Calculated properties

HSE run on Mn6Co5Pt (Immm, #71), (0 0 1)-oriented surface, 12.1 Å thick layer finished: theoretical bandgap energy = 0.0 eV
HSE run on KHoS2 (R-3m, #166), (11-20)-oriented surface, 4.0 Å thick layer (remark: not the ground state) finished: maximum atom-resolved spin moment = 3.961 μ_B
r²SCAN run on Sr2Cu3O5 (Cmmm, #65), (1 0 0)-oriented surface, 3.9 Å thick layer finished: DOS within ~0.2 eV of E_F = 0.451 states/eV per atom
r²SCAN run on CaMnSb2 (P4/nmm, #129), neutral Mn_{Sb} (4-fold site), 32-site supercell, all Δμ = 0 relative to the elemental phases (remark: not the ground state) finished: defect formation enthalpy ΔH_f = 2.5 eV
GGA-PBEsol run on MgZrCo2 (Fm-3m, #225) finished: a-axis lattice constant = 6.089 Å
rVV10 run on InGaSe3 (Cmc2_1, #36), free-standing 2D crystal, 1 ML finished: conduction-band effective mass = 0.19 m_e
r²SCAN run on SrSnO3 (Imma), Ge substituting for Sn, 1 in 6 finished: a-axis lattice constant = 5.665 Å, b = 7.982 Å, c = 5.706 Å, mean distance between the dopant and its 6 nearest neighbours = 1.932 Å, relative change in volume per atom = -2.737 %
HSE run on CaInF6, (001)-oriented slab, with a thickness of about 13 Å finished: vacuum work function = 11.0 eV
GGA-PBEsol run on Y4SiPTe2 (P2/m, #10), Sn_{Si}, 1/4 substitution finished: substitution energy = 0.4 eV
GGA-PBEsol run on Cs2OsO2Cl4 (I4/mmm), (100) surface, 14.4 Å film finished: IP = 5.8 eV
HSE run on SrLaCuTe3 (P2_1/m, #11), (0 1 0)-oriented surface, 8.7 Å thick layer finished: theoretical bandgap energy = 2.1 eV
r²SCAN run on Y5IrZn4 (P4/mmm), (110) surface, 4.9 Å film finished: DOS within ~0.2 eV of E_F = 0.994 states/eV per atom
GGA-PBEsol run on CaAl2Si2-type BaMg2As2 (P-3m1, #164), (11-20)-oriented surface, 13.4 Å thick layer finished: theoretical bandgap energy = 1.3 eV
HSE12+SOC run on niobyl arsenate (P4/n, #85), (1 0 0)-oriented surface, 16.5 Å thick layer finished: theoretical bandgap energy = 4.6 eV
PET-OMat-S (machine-learned potential) run on Fe6Co5Pt (P-3m1, #164), Ni_{Fe} (next to 8 Co and 6 Fe), 1/18 substitution finished: substitution energy = 0.2 eV
DFT-LDA run on RuRh4Al5 (P4/mmm), (110) surface, 8.4 Å film (remark: doubtful: it includes the strain energy of another functional's geometry) finished: surface energy per unit area = 2.4 J/m2